HSE06 on r²SCAN geometries predicts that Ga-site Al at a full basal ⟨a⟩ screw dislocation in GaN (space group P6₃mc) (Burgers vector 1/3⟨11-20⟩, line along ⟨11-20⟩, core structure: shuffle set, in the middle of a six-membered ring, one defect per 12.7 Å of line) (remark: the same calculation in r2SCAN missed its lab check in Si; only the best place tried, as it's hardly bound or is repelled) has a binding energy to the dislocation in charge state 0 (positive = attractive) of -0.01 eV. CCSD(T)//ωB97X-D3(BJ) predicts that the gas-phase dissociation LaH(NHMe)2 → La(NHMe)2 + H (remark: not checked against measurements) has a bond dissociation energy (BDE) at 0 K of 2.85 eV. rev-vdW-DF2 predicts that the decomposition of surface-bound CHCHCHCH(CH)O to surface-bound CHCHCHCH(C)O and hydrogen adatom on Mo(111) (remark: not checked against measurements) has a ΔE of reaction with adsorbates at infinite separation of -0.66 eV. HSE06-D3(BJ)//r²SCAN+rVV10 gives the etch step (*Si)SiI3 + I(g) → *Si• + SiI4(g) (I• breaking the last Si-Si back bond; once the site has reacted with 2 HI) on (2×1)-reconstructed Si(100) carrying one H on every dimer atom (periodic surface cell, 1.18 nm² in area) (remark: not checked against measurements; its electronic state is in doubt; other bonds change too; without the halogen atom's spin-orbit coupling) an energy change from the separated reactants to the products as adsorbed, desorption not included of -1.27 eV. r2SCAN predicts that cobalt diffusion by exchange with a vacancy in NiAl (space group Pm3̄m) (substitutional on the Al site, paired with V_Al) (remark: this method missed its lab check; an upper bound) has an Ea for diffusion at constant cv of 2.20 eV. transition-state theory on optB88-vdW//r²SCAN+rVV10 predicts that the reaction OH* + tBuCOOH → O2CtBu* + H2O (tBuCOOH = pivalic acid) on methylated amorphous SiO₂ with 2.8 × 10¹⁴ Si-CH₃/cm² and 1.4 × 10¹⁴ OH/cm² (SiOCH model) (1.45 nm² supercell, gas pressure 10 Pa) (remark: r2SCAN+rVV10 missed its lab check on sticking probabilities; one patch of a glass that a learned potential made; the slab may have a lower form) has a log10 of the net rate per site in s⁻¹ at 150 °C, ignoring competing reactions of -2.7, a log10 of the net rate per site in s⁻¹ at 250 °C, ignoring competing reactions of -2.5, a log10 of the net rate per site in s⁻¹ at 350 °C, ignoring competing reactions of -2.3 and a log10 of the net rate per site in s⁻¹ at 450 °C, ignoring competing reactions of -2.1. PBEsol (partly with r²SCAN force constants) + T-matrix and Boltzmann transport predicts that sodium in an interstitial position in AlN (N_defect = 1e20 cm^-3, charge state +1, free-carrier scattering omitted) (remark: the same calculation in r2SCAN missed its lab check on dopants that give free carriers; the defect's scattering is probably a little low) has a mode-averaged phonon-defect scattering rate at 2 THz with only the interatomic force constants (IFCs) perturbed of 0.19 ns⁻¹, a mode-averaged phonon-defect scattering rate at 3 THz with only the interatomic force constants (IFCs) perturbed of 0.98 ns⁻¹, a mode-averaged phonon-defect scattering rate at 4 THz with only the interatomic force constants (IFCs) perturbed of 3.1 ns⁻¹, a mode-averaged phonon-defect scattering rate at 6 THz with only the interatomic force constants (IFCs) perturbed of 41 ns⁻¹, a mode-averaged phonon-defect scattering rate at 8 THz with only the interatomic force constants (IFCs) perturbed of 100 ns⁻¹ and a mode-averaged phonon-defect scattering rate at 12 THz with only the interatomic force constants (IFCs) perturbed of 130 ns⁻¹. transition-state theory on r²SCAN+rVV10 predicts that the reaction O-[C3H9Si]* + Hf(NMe2)4 → O-Hf(NMe2)3* + [C3H9Si]NMe2 (Hf(NMe2)4 = tetrakis(dimethylamido)hafnium) at a full inhibitor layer of chlorotrimethylsilane (bound by SiMe3Cl + H* → SiC3H9* + HCl; 2.5 per nm²), less one molecule per cell, on a-HfO₂ with an OH site density of 6.7 sites/nm² (1.19 nm² supercell, gas pressure 10 Pa) (remark: not checked against measurements; from a constrained structure, not a true saddle; one patch of a glass that a learned potential made; other bonds change too; with estimated vibrations) has a log10(A / s⁻¹) for the reaction from the adsorbed state at 250 °C of 7.5 and a log10 of the first-order rate constant for reaction of the adsorbed species, in s⁻¹, at 250 °C of -1.6. LAK on r²SCAN geometries predicts that an O atom (bonded to 1 Ga and 3 Zn; 2.97 Å from the defect) at interstitial H (charge -1; as H on metal; nearest metals Zn at 1.7 Å, In at 1.9 Å, Zn at 2.6 Å, Ga at 2.8 Å and Ga at 3.0 Å) in a-InGaZnO₄ (cooling rate 270 K/ps) (remark: such values missed their lab check; a learned potential made the glass; usually not the lowest form at this charge) has a ¹⁷O C_Q of -3.39 MHz. HSE06 + Boltzmann transport with a constant mean free path gives Ti₅Si₃ (space group P6₃/mcm) (crystal structure from r2SCAN) (remark: the same calculation in r2SCAN missed its lab check) an apparent carrier concentration from the magnitude of the mean Hall coefficient at 295 K of 2.00 ×10²² cm⁻³ and a 295 K Hall mobility per nm of MFP of 1.32 cm2/V·s. TASK on r²SCAN geometries gives beryllium-doped InAs (F-43m) with a dopant concentration of 2.8×10²⁰ atoms/cm³ (1.56% of the indium replaced) (neutral dopants in a periodic supercell, lattice constants fixed at the undoped r2SCAN+rVV10 values, without SOC) (remark: the same calculation in HSE06 missed its lab check) a rigid-band blue shift of the absorption edge of the undoped host at the same hole density of 0.245 eV, a plasma effective mass of holes (undoped host, rigid bands, same carrier density) of 0.451 m_0 and an unscreened ħω_p (undoped host, rigid bands, same hole concentration) of 0.922 eV. RPBE//rev-vdW-DF2 gives Ru(tmm)(CO)3 adsorbed on Al-terminated RuAl(100) (tmm: trimethylenemethane) (remark: the same calculation in rev-vdW-DF2 missed its lab check) a binding energy to the surface (negative if bound) of -0.26 eV and a ΔE_form (ref. Ru(s), CH₄(g), H₂O(g), H₂(g)) of 10.55 eV. HSE06 gives P21/c Hf₀.₅Zr₀.₅O₂ co-doped with 6.25% Y on the cation sublattice and 3.12% F on the anion sublattice (fully relaxed, single Hf₁₅Zr₁₅Y₂O₆₂F₂ SQS) (remark: not checked against measurements) a mean optical dielectric constant of 4.29. HSE06 ΔSCF on r²SCAN geometries predicts that an O atom (of a hydroxyl; neighbours Ga at 1.85 Å (which has 4 O), In at 2.14 Å (3 O); H at 0.992 Å; 0.99 Å from the defect) at interstitial H (charge -1; as a hydroxyl; nearest metals Ga at 2.3 Å, In at 2.5 Å, In at 2.8 Å, In at 3.1 Å and In at 3.4 Å) in amorphous In-Ga-O with In:Ga = 1:1 (remark: a learned potential made the glass; metals trap two of the electrons, and in HSE06 such forms are almost never as stable as charge +1; includes a lasting rearrangement of the glass; without the cell's charged background, about 0.2 eV higher per unit of positive charge) has a XPS chemical shift ΔEb of the O 1s level relative to its mean in the defect-free film of 0.91 eV. r²SCAN on r²SCAN+rVV10 geometries predicts that a C atom (bonded to 2 H, C and Zn, and to Al of the surface; C-C 1.54 Å, C-Zn 2.18 Å, C-surface Al 2.13 Å) of intact adsorbed ZnEt2 on Al₂O₃(0001) (α phase, clean surface) (at a coverage of 0.73/nm²) (remark: at best metastable, as a reacted form is lower) has a net Bader charge of the carbon atom in the ground state of -0.62 e, a Bader charge of C with the core hole (hole charge included) of -1.30 e and a Bader electrons gained by the adsorbate upon core-hole creation (overestimates the charge transfer) of 0.17. optB88-vdW//r²SCAN+rVV10 predicts that Mo(C6H6)2 adsorbed on a full inhibitor layer of acetylacetone (enol) (bound by Hacac → C5H7O2* + ½ H2; 2.7 per nm²) on bare W(110) (1.48 nm² cell) (remark: not checked against measurements; a structure isn't fully relaxed) has an adsorption energy of the intact molecule, negative when bound of -0.76 eV. r²SCAN+rVV10 predicts that the 10-cation-layer free-standing (112̄0) slab of hexagonal wurtzite ZnO (P63mc) (each surface carrying 1 added NH₃ per 29 Å²) (remark: not checked against measurements) has a polar displacement at the film centre normalised to bulk, projected on the bulk polarisation direction of 100 %, a magnitude of the in-plane cation–anion polar displacement at the film center of 0.624 Å and an absolute value of the out-of-plane polar displacement u_OOP (cations relative to anions, slab centre) of 0.000 Å. ωB97M-V//ωB97X-D3(BJ) gives the gas-phase dissociation TeOCl2 → TeOCl + Cl (remark: not checked against measurements) a bond dissociation energy (BDE) at 0 K of 2.58 eV. transition-state theory with Eckart tunneling on PW6B95-D3(BJ)//ωB97X-D3(BJ) predicts that the gas-phase protolysis Ru(EtCp)(dmpd) + HCl → Ru(dmpd)Cl + EtCpH (EtCpH: 1-ethylcyclopentadiene, dmpd: 2,4-dimethylpentadienyl) (remark: the same calculation in ωB97M-V missed its lab check on rates) has a log10 of the high-pressure-limit rate constant (cm³ molecule⁻¹ s⁻¹) at 100 °C of -28.9, a log10 of the high-pressure-limit rate constant (cm³ molecule⁻¹ s⁻¹) at 200 °C of -25.7, a log10 of the high-pressure-limit rate constant (cm³ molecule⁻¹ s⁻¹) at 300 °C of -23.6 and a log10 of the high-pressure-limit rate constant (cm³ molecule⁻¹ s⁻¹) at 400 °C of -22.1. rev-vdW-DF2 predicts that Ta(N(CH3)2)5(NH2) adsorbed on N-terminated ε-TaN(10-11) (remark: this method missed its lab check; some starts fell apart, so it may be short-lived) has a ΔE_form (ref. Ta(s), CH₄(g), NH₃(g), H₂(g)) of 5.22 eV. r2SCAN predicts that a Zn atom (bonded to 4 O; 3.70 Å from the defect) at interstitial H (charge -1; as a hydroxyl; nearest metals Ga at 2.3 Å, In at 2.4 Å, Zn at 2.7 Å, In at 2.7 Å and Zn at 2.8 Å) in amorphous In-Ga-Zn oxide (In:Ga:Zn = 2:1:2) (remark: such values missed their lab check; a learned potential made the glass; it may ionize in a larger cell; metals trap two of the electrons, and in HSE06 such forms are almost never as stable as charge +1) has a ⁶⁷Zn quadrupolar coupling constant C_Q of 29.2 MHz and an asymmetry parameter of the nuclear quadrupole interaction of 0.01. vdW-DF2 gives O₃ on Ru(0001)-(1×1)-H with H in fcc hollow sites (coverage 0.99 per nm², reacted: split into O2H2 (with H2 from the surface, on Ru) and O (on Ru), 1 O-O bond opened) (remark: not checked against measurements; other products may be lower) a reactive adsorption energy from the gas (negative if exothermic) of -4.92 eV. r²SCAN ΔSCF on HSE06 geometries gives a Si atom (bonded to 1 H at 1.54 Å and 3 Si at 2.35 to 2.37 Å; bonded to the added H; 1.5 Å into the Si0.75Ge0.25 from the interface) at interstitial H (charge -1; 0.5 Å into the Si0.75Ge0.25 from the interface) in a stack of SiO₂/Si₀.₇₅Ge₀.₂₅(001) system with the in-plane lattice parameter fixed to that of Si (remark: atoms' shifts narrowly missed their lab check; one small model of the interface; the alloy is an ordered stand-in; the frozen core made Si's shifts 12% too large in test molecules) a Si 2p chemical shift relative to the same atom in the absence of the defect of -0.57 eV. HSE06 on r²SCAN+rVV10 geometries gives Sn-substituted Pbca HfO₂ (antipolar orthorhombic), Sn/(all cations) = 37.5% (fully relaxed, single Hf₂₀Sn₁₂O₆₄ SQS) (remark: not checked against measurements; the monoclinic phase is strongly distorted) a total energy difference with respect to the monoclinic polymorph of 103.3 meV per formula unit.